Simulation summary

kermesite (Sb2OS2) (P-1); r2SCAN+rVV10 and r2SCAN; frequency of the strongest IR mode 572 1/cm; maximum IR mode intensity 913 km/mol; total integrated IR intensity 4275 km/mol; wavenumber of the highest-lying longitudinal polar phonon 630 1/cm
monoclinic Mg3Si4O10(O2) (#9); r2SCAN+rVV10 and r2SCAN; frequency of the strongest IR mode 929 1/cm; maximum IR mode intensity 2002 km/mol; total integrated IR intensity 12102 km/mol; wavenumber of the highest-lying longitudinal polar phonon 1166 1/cm
trigonal BaNbSbO6 (#163); r2SCAN; frequency of the strongest IR mode 439 1/cm; maximum IR mode intensity 2948 km/mol; total integrated IR intensity 8135 km/mol; wavenumber of the highest-lying longitudinal polar phonon 701 1/cm
monoclinic AgGeF5 (#15); r2SCAN; frequency of the strongest IR mode 206 1/cm; maximum IR mode intensity 367 km/mol; total integrated IR intensity 1539 km/mol; wavenumber of the highest-lying longitudinal polar phonon 696 1/cm
orthorhombic CdBeTe2 (cadmium beryllium telluride) (#26); r2SCAN+rVV10 and r2SCAN; frequency of the strongest IR mode 365 1/cm; maximum IR mode intensity 361 km/mol; total integrated IR intensity 1101 km/mol; wavenumber of the highest-lying longitudinal polar phonon 478 1/cm
rhombohedral CsCa(NO2)3 (#146); r2SCAN; frequency of the strongest IR mode 1279 1/cm; maximum IR mode intensity 1771 km/mol; total integrated IR intensity 3514 km/mol; wavenumber of the highest-lying longitudinal polar phonon 1384 1/cm
tetragonal Be2TeSe (#122); r2SCAN; frequency of the strongest IR mode 472 1/cm; maximum IR mode intensity 1163 km/mol; total integrated IR intensity 1732 km/mol; wavenumber of the highest-lying longitudinal polar phonon 531 1/cm
rhombohedral Y6NbO12 (yttrium niobium oxide) (#148); r2SCAN and PBEsol; frequency of the strongest IR mode 329 1/cm; maximum IR mode intensity 5360 km/mol; total integrated IR intensity 19023 km/mol; wavenumber of the highest-lying longitudinal polar phonon 576 1/cm
tetragonal CsAuI3 perovskite (I4/mmm); r2SCAN+rVV10 and r2SCAN; frequency of the strongest IR mode 47 1/cm; maximum IR mode intensity 36.8 km/mol; total integrated IR intensity 133 km/mol; wavenumber of the highest-lying longitudinal polar phonon 193 1/cm
monoclinic NiTeO4 (#14); r2SCAN+U and HSE06; frequency of the strongest IR mode 645 1/cm; maximum IR mode intensity 629 km/mol; total integrated IR intensity 4020 km/mol; wavenumber of the highest-lying longitudinal polar phonon 786 1/cm
orthorhombic Fe2WO6 (iron tungsten oxide) (#60); r2SCAN+U and HSE06; frequency of the strongest IR mode 256 1/cm; maximum IR mode intensity 2339 km/mol; total integrated IR intensity 14756 km/mol; wavenumber of the highest-lying longitudinal polar phonon 839 1/cm
tetragonal KNaLaNbO5 (#129); r2SCAN; frequency of the strongest IR mode 362 1/cm; maximum IR mode intensity 1719 km/mol; total integrated IR intensity 6098 km/mol; wavenumber of the highest-lying longitudinal polar phonon 856 1/cm
monoclinic PdGeSe3 (#12); r2SCAN+rVV10 and r2SCAN; frequency of the strongest IR mode 247 1/cm; maximum IR mode intensity 199 km/mol; total integrated IR intensity 436 km/mol; wavenumber of the highest-lying longitudinal polar phonon 310 1/cm
Ag2CdGeS4 (Pmn21); r2SCAN; frequency of the strongest IR mode 357 1/cm; maximum IR mode intensity 359 km/mol; total integrated IR intensity 1905 km/mol; wavenumber of the highest-lying longitudinal polar phonon 402 1/cm
cubic Ga7AlP8 (gallium aluminum phosphide) (#216); r2SCAN; frequency of the strongest IR mode 357 1/cm; maximum IR mode intensity 3313 km/mol; total integrated IR intensity 5427 km/mol; wavenumber of the highest-lying longitudinal polar phonon 448 1/cm
monoclinic MgFeSi2O6 (#15); r2SCAN+U and HSE06; frequency of the strongest IR mode 944 1/cm; maximum IR mode intensity 1159 km/mol; total integrated IR intensity 7030 km/mol; wavenumber of the highest-lying longitudinal polar phonon 1138 1/cm
rhombohedral CsBiF6 (cesium bismuth fluoride) (#148); r2SCAN; frequency of the strongest IR mode 543 1/cm; maximum IR mode intensity 446 km/mol; total integrated IR intensity 1040 km/mol; wavenumber of the highest-lying longitudinal polar phonon 578 1/cm
monoclinic Rb2Ca2Si3O9 (#7); r2SCAN; frequency of the strongest IR mode 936 1/cm; maximum IR mode intensity 1096 km/mol; total integrated IR intensity 9592 km/mol; wavenumber of the highest-lying longitudinal polar phonon 1089 1/cm
beta-MnO2; r2SCAN+U and HSE06; frequency of the strongest IR mode 614 1/cm; maximum IR mode intensity 2014 km/mol; total integrated IR intensity 5024 km/mol; wavenumber of the highest-lying longitudinal polar phonon 832 1/cm
monoclinic Li2ZnGeS4 (#7); r2SCAN; frequency of the strongest IR mode 342 1/cm; maximum IR mode intensity 284 km/mol; total integrated IR intensity 2608 km/mol; wavenumber of the highest-lying longitudinal polar phonon 447 1/cm
triclinic Sc11Nb3O24 (scandium niobium oxide) (#1); r2SCAN; frequency of the strongest IR mode 351 1/cm; maximum IR mode intensity 2757 km/mol; total integrated IR intensity 49963 km/mol; wavenumber of the highest-lying longitudinal polar phonon 810 1/cm
Sr2ScMoO6 (P21/c); r2SCAN+U and HSE06; frequency of the strongest IR mode 568 1/cm; maximum IR mode intensity 1486 km/mol; total integrated IR intensity 14041 km/mol; wavenumber of the highest-lying longitudinal polar phonon 770 1/cm
monoclinic BiSe2 (bismuth selenide) (#12); r2SCAN+rVV10 and r2SCAN; frequency of the strongest IR mode 57 1/cm; maximum IR mode intensity 405 km/mol; total integrated IR intensity 994 km/mol; wavenumber of the highest-lying longitudinal polar phonon 193 1/cm
monoclinic In3AlN4 (indium aluminum nitride) (#8); r2SCAN; frequency of the strongest IR mode 503 1/cm; maximum IR mode intensity 1785 km/mol; total integrated IR intensity 7955 km/mol; wavenumber of the highest-lying longitudinal polar phonon 699 1/cm
tetragonal AgCuZnSiTe4 (#82); r2SCAN+rVV10 and r2SCAN; frequency of the strongest IR mode 321 1/cm; maximum IR mode intensity 493 km/mol; total integrated IR intensity 1117 km/mol; wavenumber of the highest-lying longitudinal polar phonon 351 1/cm
YScWO6 (P-31c); r2SCAN; frequency of the strongest IR mode 277 1/cm; maximum IR mode intensity 3500 km/mol; total integrated IR intensity 11875 km/mol; wavenumber of the highest-lying longitudinal polar phonon 756 1/cm
triclinic MgMoO4·H2O (#2); r2SCAN; frequency of the strongest IR mode 3650 1/cm; maximum IR mode intensity 845 km/mol; total integrated IR intensity 6155 km/mol; wavenumber of the highest-lying longitudinal polar phonon 3670 1/cm
orthorhombic CaAu2GeS4 (#23); r2SCAN+rVV10 and r2SCAN; frequency of the strongest IR mode 268 1/cm; maximum IR mode intensity 528 km/mol; total integrated IR intensity 1687 km/mol; wavenumber of the highest-lying longitudinal polar phonon 390 1/cm
MgMnGaO4 (P4122); r2SCAN+U and HSE06; frequency of the strongest IR mode 490 1/cm; maximum IR mode intensity 1782 km/mol; total integrated IR intensity 4747 km/mol; wavenumber of the highest-lying longitudinal polar phonon 763 1/cm
trigonal La3MnGa5O14 (lanthanum manganese gallium oxide) (#150); r2SCAN+U and HSE06; frequency of the strongest IR mode 619 1/cm; maximum IR mode intensity 1592 km/mol; total integrated IR intensity 16799 km/mol; wavenumber of the highest-lying longitudinal polar phonon 763 1/cm
monoclinic CaCuScSe3 (calcium copper scandium selenide) (#11); r2SCAN; frequency of the strongest IR mode 187 1/cm; maximum IR mode intensity 849 km/mol; total integrated IR intensity 2290 km/mol; wavenumber of the highest-lying longitudinal polar phonon 289 1/cm
hexagonal Y2AgAuO4 (yttrium silver gold oxide) (#187); r2SCAN; frequency of the strongest IR mode 325 1/cm; maximum IR mode intensity 2815 km/mol; total integrated IR intensity 5022 km/mol; wavenumber of the highest-lying longitudinal polar phonon 680 1/cm